Calculated properties

[MACE-MPA-0+D3(BJ) (machine-learned potential)] Sc3InAlN5 (space group Imm2), neutral vacant scandium site (site 3 of 3), 30-atom cell, μi = μi(pure element): E_f = 7.98 eV
[MS2] MgSnN2 (space group R3m), neutral N vacancy (next to 3 Mg and 1 Sn), 28-atom cell, from the pure elements: E_f = 0.90 eV
[rSCAN] SnSiGe2 (space group R3m), neutral Si vacancy, 28-atom cell, from the pure elements (remark: doubtful: it includes the strain energy of another functional's geometry): E_f = 1.27 eV
[r2SCAN meta-GGA] TaNb3N4 (space group P-6m2), neutral vacant niobium site (site 2 of 2), 32-atom cell, μi = μi(pure element): E_f = 2.49 eV
[MACE-MPA-0 (machine-learned potential)] MgCdZn4O6 (space group Pmm2), neutral vacant oxygen site (next to 1 Cd and 3 Zn), 24-atom cell, μi = μi(pure element): E_f = 3.79 eV
[optB88-vdW] wurtzite InAs (space group P6_3mc), neutral argon interstitial, 36-atom supercell, As-rich conditions (remark: doubtful: it includes the strain energy of another functional's geometry): E_f = 2.26 eV
[MACE-MPA-0 (machine-learned potential)] TiHfCN (space group I-4m2), neutral C vacancy (next to 2 Hf and 4 Ti), 32-atom cell, from the pure elements: E_f = 1.39 eV
[DFT (PBEsol)] In3P2As (space group P-3m1), neutral vacant indium site (next to 3 As and 3 P), 24-atom cell, μi = μi(pure element) (remark: doubtful): E_f = 2.22 eV
[SevenNet-0+D3(BJ) (machine-learned potential)] InGaSb2 (space group P3m1), neutral Sb-on-In antisite, 36-atom cell, from the pure elements: E_f = 0.72 eV
[PBE+D3(BJ)] Ga5AlP6 (space group Pm), neutral gallium interstitial, 24-atom cell, μi = μi(pure element) (remark: doubtful: it includes the strain energy of another functional's geometry): E_f = 3.79 eV
[DFT (PBE)] PbCdTe2 (space group R-3m), neutral antisite lead on the tellurium sublattice, 28-atom cell, μi = μi(pure element) (remark: doubtful: it includes the strain energy of another functional's geometry): E_f = 1.57 eV
[DFT (PBE)] Zr3TiN4 (space group P4/mmm), neutral vacant titanium site, +0.75% biaxial (001) strain, 32-atom supercell, elemental reference states: E_f = 2.23 eV
[DFT (PBE)] InAlPSb (space group Pmm2), neutral antisite phosphorus on the aluminum sublattice, 32-atom cell, μi = μi(pure element) (remark: doubtful): E_f = 1.87 eV
[PET-OMAD-S (machine-learned potential)] A15 Ti3Au, neutral vacant titanium site, 32-atom supercell, Au-rich conditions: E_f = 1.73 eV
[rev-vdW-DF2] α-B, neutral monovacancy (7-fold site), 48-atom cell, μi = μi(pure element) (remark: doubtful: it includes the strain energy of another functional's geometry): E_f = 3.08 eV
[DFT (PBEsol)] Ga2Al4PAs5 (space group Cm), neutral antisite arsenic on the aluminum sublattice (site 4 of 4), 36-atom cell, μi = μi(pure element): E_f = 2.23 eV
[DFT (PBE)] ScGa2AlO6 (space group R3), neutral vacant gallium site (site 1 of 2), 40-atom cell, μi = μi(pure element): E_f = 8.24 eV
[DFT (PBE)] MnP2GeSe6, neutral antisite germanium on the phosphorus sublattice in a sheet, 30-atom cell, μi = μi(pure element) (remark: doubtful: it includes the strain energy of another functional's geometry): E_f = -0.30 eV
[DFT (PBE)] GaAl3O6 (space group R3), neutral vacant oxygen site (site 2 of 2), 40-atom cell, μi = μi(pure element): E_f = 6.42 eV
[DFT-LDA] PbO, neutral vacant oxygen site in a sheet, 36-atom supercell, O-rich conditions (remark: doubtful: it includes the strain energy of another functional's geometry): E_f = 3.90 eV
[r2SCAN meta-GGA] α-LiH2N, neutral vacant lithium site (13-fold site), 32-atom cell, μi = μi(pure element) (remark: doubtful: it includes the strain energy of another functional's geometry): E_f = 3.70 eV
[MACE-MPA-0 (machine-learned potential)] MgScB4 (space group Pmmm), neutral Sc-on-Mg antisite, 24-atom cell, from the pure elements: E_f = -2.13 eV
[DFT (PBE)] Ga2AlInAs2BiSb (space group Pm), neutral Li interstitial, 32-atom cell, from the pure elements (remark: doubtful: it includes the strain energy of another functional's geometry): E_f = -0.15 eV
[DFT (PBEsol)] AuBeSb (space group Cmc21), neutral Au-on-Sb antisite, 24-atom cell, from the pure elements: E_f = 0.52 eV